{"compound": "SiO2(101) (α-cristobalite, 4.9 single silanols/nm²)", "system": "band of the rock of CH3 bonded to N (the 3rd highest in wavenumber of 3 such; 2 modes per cell) at the reacting site before the step O-Hf(C5H5)(NMe2)(OH)* + H2O → O-Hf(C5H5)(OH)2* + HNMe2 (earlier: HfCp(NMe2)3 binds at O-H and loses NMe2 as HNMe2, then H2O replaces the grafted group's NMe2 with OH, releasing HNMe2), 1.6 nm² cell", "method": "GGA-PBEsol", "remark": "not checked against measurements; rough, from few k-points", "absolute IR intensity A per cell (E ∥ surface, both directions summed) [km/mol]": 3.0}
{"compound": "H-terminated Si(001)-(2×1)", "system": "band of the bend of SiH bonded to two Si and Sn (the lower in wavenumber of 2 such; one mode per cell) at the reacting site after the step H* + H* → H2(g) (at neighbouring atoms of two dimers in one row (Si-H and Sn-H)), 2.4 nm² cell", "method": "r2SCAN+rVV10", "remark": "not checked against measurements; the product may have lower forms", "integrated IR absorption intensity per cell, polarised along the surface normal [km/mol]": 0.0}